Calculated properties

Calculations on PuNi3-type Ni₃Y with r2SCAN meta-GGA yield a phonon cutoff frequency of 302 cm⁻¹, a first moment of the normalized phonon density of states of 173 cm⁻¹, a Debye temperature from the first moment of the phonon density of states of 333 K, a widest phononic band gap of 0 cm⁻¹, an E_ZPE of 32.2 meV/atom and a cV(298 K) of 0.353 J g⁻¹ K⁻¹.
With r2SCAN meta-GGA, we obtain for B₆BrCs₃H₁₂Se₄ (P6₃mc) a phonon cutoff frequency of 2550 cm⁻¹, a highest zone-center longitudinal optical phonon frequency of 2550 cm⁻¹, a first moment of the normalized phonon density of states of 795 cm⁻¹, a Debye temperature from the first moment of the phonon density of states of 1525 K, a widest phononic band gap of 1320 cm⁻¹ and an E_ZPE of 147.8 meV/atom.
With r2SCAN meta-GGA, we obtain for Ba₆N₆ORe₂ (R3̄) a phonon cutoff frequency of 909 cm⁻¹, a first moment of the normalized phonon density of states of 223 cm⁻¹, a Debye temperature from the first moment of the phonon density of states of 427 K, a widest phononic band gap of 408 cm⁻¹, an E_ZPE of 41.4 meV/atom and a cV(298 K) of 0.252 J g⁻¹ K⁻¹.
Calculations on C2H12ClNNa2O8P2 (P21/m) with r2SCAN+rVV10 yield a phonon cutoff frequency of 3698 cm⁻¹, a highest zone-center longitudinal optical phonon frequency of 3698 cm⁻¹, a first moment of the normalized phonon density of states of 992 cm⁻¹, a Debye temperature from the first moment of the phonon density of states of 1903 K, a widest phononic band gap of 908 cm⁻¹ and an E_ZPE of 184.5 meV/atom.